Calculated properties

[optB88-vdW//rev-vdW-DF2] C2(ads) → 2 C(ads) on Rh(111) (remark: the same calculation in rev-vdW-DF2 missed its lab check): activation barrier from the adsorbed reactant = 1.02 eV
[HSE06] interstitial O in non-crystalline In-Zn oxide of metal ratio In:Zn = 2:1, at a site where it rests at charge 0 as a peroxide ion, with O bonded to Zn at 2.02 Å, In at 2.31 Å, and O bonded to In at 2.12 Å, Zn at 2.15 Å, Zn at 2.16 Å, Fermi level at the conduction band minimum, against ½O2 (remark: a learned potential made the glass; not checked against measurements, and a related check on crystals missed; one site in one model): formation energy (charge 0) = 0.85 eV, formation energy (charge -2) = -0.12 eV
[LDA] anatase TiO2 supercell of 16 formula units with 1 La and 1 Ta substituting for Ti, most stable of the configurations tested, unstressed C2 structure, axes as in ideal anatase with a ≤ b, single-domain constant-strain values at 0 K (remark: the same calculation in r2SCAN+rVV10 missed its lab check; the cell is polar, so this may be a frozen ferroelectric's response): lowest principal static permittivity = 21.7, middle principal static permittivity = 37.9, highest principal static permittivity = 39.1
[rev-vdW-DF2] atomic silicon adsorbed as a layer on Mo(321), surface cell area 1.11 nm²: work function (13.5 per nm²) = 4.74 eV, mean Bader charge per adsorbate (13.5 per nm²) = -0.16 e, work function (16.2 per nm²) = 4.81 eV, mean Bader charge per adsorbate (16.2 per nm²) = -0.12 e
[HSE06 on r²SCAN geometries] an extra Sb atom in amorphous InGaZnO4, charge +5, Fermi level at mid-gap, mean over cells' lowest sites (remark: not checked against measurements; a learned potential made the glass): solution energy (against a free Sb atom) = -5.46 eV
[transition-state theory on optB88-vdW//r²SCAN+rVV10] a-HfO2 (6.7 OH/nm²), reaction APTES → Si(OEt)2(C3H8N)* + OEt* (with further changes of bonds; APTES = (3-aminopropyl)triethoxysilane), 1.19 nm² supercell, gas pressure 10 Pa (remark: r2SCAN+rVV10 missed its lab check on sticking probabilities; a lower path may exist; one patch of a glass that a learned potential made): log10 of the rate constant of the reaction from the adsorbed state in s⁻¹ (250 °C) = 2.5
[scalar-relativistic LDA] free pair of neutral scandium and technetium atoms, lowest electronic state found, head-on collision, vs. center-of-mass energy (remark: not checked against measurements): distance of closest approach (at 1000 eV) = 0.577 Å, distance of closest approach (at 3000 eV) = 0.3967 Å
[ωB97M-V//ωB97X-D3(BJ)] gas-phase dissociative electron attachment e⁻ + SiH2(NEt2)2 → SiH2(NEt2)⁻ + NEt2 (remark: not checked against measurements): thermochemical threshold energy at 0 K = 2.82 eV
[HSE06 on r²SCAN geometries] amorphous InGaZnO4 (cooled at 270 K/ps), Ga atom (bonded to 4 O; 3.78 Å from the defect) at an O vacancy holding one H (charge +1; as H on metal; the missing O was bonded to 2 In, 1 Ga and 1 Zn; nearest metals Ga at 1.8 Å, In at 2.2 Å, In at 2.3 Å, Zn at 2.4 Å and In at 3.6 Å) (remark: such values missed their lab check; a learned potential made the glass): quadrupole coupling C_Q of ⁷¹Ga = 12.8 MHz
[rev-vdW-DF2] SiH3/Ni(111), surface cell area 0.85 nm²: work function (1.2 per nm²) = 4.95 eV, mean Bader charge per adsorbate (1.2 per nm²) = 0.24 e, work function (2.4 per nm²) = 4.66 eV, mean Bader charge per adsorbate (2.4 per nm²) = 0.23 e, work function (3.5 per nm²) = 4.42 eV, mean Bader charge per adsorbate (3.5 per nm²) = 0.23 e
[r2SCAN] one K atom dissolved in the fluorosilicate dielectric (SiOF) with 7% F, charge state q = +1, arithmetic mean over cells (remark: not checked against measurements; the glass is a bond-switching model): barrier to migrate 10 Å from its lowest site = 0.99 eV
[ωB97M-V//PBE0-D3(BJ)] gas-phase reaction PH2(iBu) → PH3 + Me2C=CH2 (remark: not checked against measurements): activation enthalpy at 298 K (one step) = 295.0 kJ/mol, Gibbs energy of activation at 298 K and 1 bar (one step) = 294 kJ/mol, Gibbs energy of activation at 500 K and 1 bar (one step) = 294 kJ/mol, Gibbs energy of activation at 700 K and 1 bar (one step) = 292 kJ/mol